First-principles data

DFT-HSE06 gives tetragonal LaCoZnGa₂ (I4̄m2) (remark: without LO-TO splitting) a highest zone-center phonon frequency of 208 cm-1.
DFT-PBEsol gives tetragonal ordered In₀.₄Al₀.₆P (I4̄m2) (remark: without LO-TO splitting) a highest zone-center phonon frequency of 447 cm-1.